{"compound": "monoclinic NaCu3O2", "space_group": "P2", "method": "r2SCAN", "volume [Å³/atom]": 14}
{"compound": "monoclinic Mo3S2Se3Te", "space_group": "Cm", "method": "GW (G0W0 from r²SCAN)", "calculated smallest direct gap [eV]": 1.618}
{"compound": "monoclinic Mg2BeS3", "space_group": "Cc", "method": "r²SCAN-L", "energy of formation [eV/atom]": -1.4}
{"compound": "orthorhombic ordered Ge0.1Si0.9", "space_group": "Imm2", "method": "evGW@r²SCAN", "calculated band gap [eV]": 1.0}
{"compound": "tetragonal AgCr2BiBr8", "space_group": "I422", "method": "PBEsol+U", "remark": "not the ground state", "net moment [μB/atom]": 0.7}
{"compound": "Zr2TiPdSi4", "space_group": "Pm", "method": "rMS-RPBEl", "remark": "doubtful: it includes the strain energy of another functional's geometry", "energy of formation [eV/atom]": -0.6}
{"compound": "monoclinic ordered In0.5Al0.25Ga0.25As0.5Sb0.5", "space_group": "Pm", "method": "HSE06", "bulk modulus [GPa]": 56}
{"compound": "tetragonal CdCuZn2", "space_group": "P4/mmm", "method": "PBEsol", "volume [Å³/atom]": 15}
{"compound": "tetragonal ordered In0.25Al0.75As", "space_group": "I-42m", "method": "TASK", "calculated band gap [eV]": 2.5}
{"compound": "TaMoPt4", "space_group": "Pmmm", "method": "r²SCAN+SOC", "volume [Å³/atom]": 15}
{"compound": "monoclinic Ca3In3S3ICl2", "space_group": "Cm", "method": "rVV10", "volume [Å³/atom]": 30}
{"compound": "triclinic CsYIn2I5Br", "space_group": "P1", "method": "r2SCAN", "mean electronic relative permittivity": 3.974, "long-wavelength refractive index (mean over directions)": 1.993}
{"compound": "tetragonal Y4RuCo", "space_group": "I422", "method": "HSE03", "density of states within about 0.2 eV of the Fermi level [states/eV per atom]": 0.939}
{"compound": "monoclinic CrWCu8", "space_group": "P2/m", "method": "vdW-DF3-opt1", "density of states within about 0.4 eV of the Fermi level [states/eV per atom]": 0.542}
{"compound": "beta-hafnium molybdate", "system": "+2% biaxial strain in the (001) plane, other dimensions held", "method": "PBEsol", "energy relative to the unstrained cell [meV/atom]": 7.857, "mean in-plane stress, positive in tension [GPa]": 4.681}
{"compound": "monoclinic ordered ScIn0.5Al1.5Sb3", "space_group": "Pm", "method": "r²SCAN+SOC", "remark": "doubtful: it includes the strain energy of another functional's geometry", "energy of formation [eV/atom]": -0.3}
{"compound": "rhombohedral Sc4Ir2Au", "space_group": "R-3m", "method": "MACE-MPA-0 (machine-learned potential)", "volume [Å³/atom]": 20}
{"compound": "tetragonal hafnium oxide", "system": "+1% uniaxial strain along [110]", "method": "PBEsol", "energy relative to the unstrained cell [meV/atom]": 1.514, "uniaxial stress, positive in tension [GPa]": 4.425}
{"compound": "SnGe3Si6", "space_group": "Imm2", "method": "r²SCAN+rVV10", "remark": "doubtful: it includes the strain energy of another functional's geometry", "energy of formation [eV/atom]": 0.1}
{"compound": "cubic SnPb3Te4", "space_group": "Pm-3m", "method": "HSE06", "energy of mixing from PbTe and SnTe in the Fm-3m structure [meV/atom]": 4.901}
{"compound": "tetragonal BeAu2", "space_group": "I4/mmm", "method": "SCAN+rVV10", "volume [Å³/atom]": 14}
{"compound": "tetragonal CaAgSiGe2", "space_group": "I4mm", "method": "MS0", "density of states within about 0.2 eV of the Fermi level [states/eV per atom]": 0.232}
{"compound": "rock-salt chromium monocarbide", "system": "+0.8% biaxial strain in the (110) plane", "method": "HSE06", "volume [Å³/atom]": 9}
{"compound": "monoclinic BiTeS2", "space_group": "C2", "method": "PET-OMat-S+D3(BJ) (machine-learned potential)", "bulk modulus [GPa]": 20}